When BiLa2K3S6 (C2/m, monoclinic) is calculated with r²SCAN+rVV10, the B/G is 1.69, the P-wave velocity VP is 4.43 km/s, the shear wave velocity is 2.55 km/s, the average sound speed v_avg is 2.83 km/s, the TD is 277 K and the minimum lattice thermal conductivity κ_min is 0.57 W/(m·K). When SnCo4Sc5 (P4/mmm, tetragonal) is calculated with r2SCAN, the ρλ along the worst axis is 61.3 ×10⁻¹⁶ Ω m² and the degree of transport spin polarisation is 58 %. We ran r²SCAN+U on strontium cobalt tungstate (Sr2CoWO6) (P-1, triclinic) and found that its B/G is 3.42, its P-wave velocity VP is 5.52 km/s, its shear wave velocity is 2.53 km/s, its average sound speed v_avg is 2.85 km/s, its TD is 366 K and its minimum lattice thermal conductivity κ_min is 1.1 W/(m·K). We ran r²SCAN+U+rVV10 on Ta2FeF12 (P-1, triclinic) and found that its elastic stiffness constant C11 is 38.1 GPa, its elastic stiffness constant C12 is 11.2 GPa, its elastic stiffness constant C13 is 13.3 GPa, its elastic stiffness constant C22 is 53.1 GPa, its elastic stiffness constant C23 is 19.1 GPa and its elastic stiffness constant C33 is 37.4 GPa. We ran r2SCAN on AuCa (Cmcm, orthorhombic) and found that its bulk modulus B is 53 GPa. We ran r²SCAN+rVV10 shifted to the HSE06 gap on ZnCdMg2Se4 (I-42m, tetragonal) and found that its static refractive index n(0) is 2.27, its ε∞ is 5.16, its RI at 589 nm is 2.41, its optical anisotropy Δn in the long-wavelength limit is 0.016, its Δn(589 nm) is 0.023 and its direct absorption onset at α = 1 μm⁻¹ is 2.74 eV. We ran r2SCAN on the 121Sb Mössbauer spectrum of NiSnSbO6 (C2/c) and found that its Sb IS vs. InSb is 7.69 mm/s, its quadrupole coupling eQV_zz at the Sb site is 2.95 mm/s, its principal EFG component Vzz at the Sb site is 6.73 ×10²¹ V/m² and its asymmetry parameter η of the Sb EFG tensor is 0.98. When Bi2HfF11 (Ibam) is calculated with r2SCAN, the magnetic moment is 0.0 Bohr magnetons per atom. We ran r²SCAN shifted to the HSE06 gap on ytterbium thioaluminate (YbAl2S4) (Cccm, orthorhombic) and found that its a-axis refractive index at 589 nm is 2.20, its refractive index for 589 nm light polarised parallel to the b-axis is 2.17 and its refractive index nc at 589 nm is 2.16. When Au2Ag2Ca (I4/mmm, tetragonal) is calculated with r2SCAN, the density of states at the Fermi energy is 0.35 per eV per atom. We ran r²SCAN+rVV10 on LaSnOSe2 (P4/nmm) and found that its intraband plasma frequency is 3.57 eV, its rms band velocity at the Fermi level is 8.24 ×10⁵ m/s, its figure of merit ρ0λ is 32.0 ×10⁻¹⁶ Ω m², its minimum unscreened plasma frequency is 0.21 eV, its max. plasma freq. is 4.38 eV and its product of resistivity and electron mean free path along the most favourable axis is 21.3 ×10⁻¹⁶ Ω m². We ran r2SCAN on Al9Mg4CuSi9O36 (P2, monoclinic) and found that its nearest-neighbour Si–O distance is 1.57 Å, its nearest-neighbour Al–O distance is 1.72 Å, its nearest-neighbour Mg–O distance is 1.99 Å and its nearest-neighbour Cu–O distance is 2.13 Å. We ran r2SCAN on Co2TiMg (Fm-3m, cubic) and found that its average volume per atom is 13 A^3/atom. When ReBr2Cl2 (C2/m) is calculated with r²SCAN+rVV10, the distance to the convex hull is 0.0 meV per atom, the cohesive energy per atom is 3.37 eV atom⁻¹, the theoretical density is 5.63 g/cm3 and the spin-orbit-corrected formation energy per atom is -0.634 eV atom⁻¹. When zinc silicate (Zn2SiO4) (Pnma, orthorhombic) is calculated with r2SCAN, the electron effective mass is 0.35 m_e. When RuNa4N3 (Cc, monoclinic) is calculated with HSE06, the calculated minimum vertical gap between the valence and conduction bands is 1.81 eV.